We ran DFT (PBEsol) on a neutral missing As atom (site 2 of 2) in In$_2$AsSb [No. 1] (32-atom cell, chemical potentials of the pure elements) and found that its defect formation enthalpy ΔH$_f$ is 2.14 eV.
When a neutral S antisite on the Sn site in Ba$_3$SnS$_4$ [No. 25] (32-atom cell, chemical potentials of the pure elements) is calculated with DFT (PBEsol), the defect formation enthalpy ΔH$_f$ is 0.59 eV.
We ran PET-OMAD-S (machine-learned potential) on a neutral missing Hf atom (next to 4 Au, 6 Hf and 3 Zn) in Hf$_4$AuZn$_3$ [No. 25] (32-atom cell, chemical potentials of the pure elements) and found that its defect formation enthalpy ΔH$_f$ is 2.37 eV.
When a neutral missing Ti atom (next to 4 Au and 8 Ti) in Ti$_4$AuAg [No. 123] (24-atom cell, chemical potentials of the pure elements) is calculated with DFT (r2SCAN), the defect formation enthalpy ΔH$_f$ is 2.83 eV.
We ran DFT (PBEsol) on a neutral Bi antisite on the Sr site in LiSrBi [No. 62] (24-atom cell, chemical potentials of the pure elements) and found that its defect formation enthalpy ΔH$_f$ is 2.50 eV.
We ran DFT (PBEsol) on a neutral Pd vacancy in PdCu2Se4 [Imma] (28-atom cell, from the pure elements) and found that its defect formation enthalpy ΔH$_f$ is 2.07 eV.
We ran PET-OMat-S (machine-learned potential) on a neutral Ta vacancy in MgTa2N4 [Cmcm] (42-atom cell, from the pure elements) and found that its defect formation enthalpy ΔH$_f$ is 10.62 eV.
When a neutral missing Pd atom (5-fold site) in La$_2$Pd$_3$Zn$_4$Al [No. 115] (30-atom cell, chemical potentials of the pure elements) is calculated with PET-OMat-S (machine-learned potential), the defect formation enthalpy ΔH$_f$ is 1.59 eV.